At the r²SCAN+rVV10 level, amorphous Ta2O5/Y2O3-doped HfO2 (8.8 mol% Ta2O5 and 8.2 mol% Y2O3) (remark: a learned potential made the glass) shows a mass density of 8.636 g/cm³, an elastic modulus of 129 GPa, an average cation coordination number of 6.38, a mean bond length of 2.115 Å and a ΔEf of -3.64 eV atom⁻¹. According to r²SCAN+rVV10, amorphous Sb44As22Te34 (remark: a learned potential made the glass) has a mass density of 5.863 g/cm³, an elastic modulus of 26.6 GPa, an average CN of 2.85, a mean bond length of 2.810 Å and a ΔEf of 0.0637 eV atom⁻¹. According to r²SCAN+rVV10, non-crystalline Ag₉Ge₂₅Sb₃₁Te₃₅ (at.%) (remark: a learned potential made the glass) has a mass density of 6.025 g/cm³, an elastic modulus of 32.6 GPa, an average CN of 3.42, a mean bond length of 2.781 Å and a ΔEf of 0.0800 eV atom⁻¹. According to r²SCAN+rVV10, non-crystalline Si₀.₇₈Al₀.₂₂O₀.₅₁₅N₀.₉₁₆ (remark: a learned potential made the glass) has a mass density of 2.891 g/cm³, an elastic modulus of 189 GPa, an average cation coordination number of 4.06, a mean bond length of 1.744 Å and a ΔEf of -1.72 eV atom⁻¹.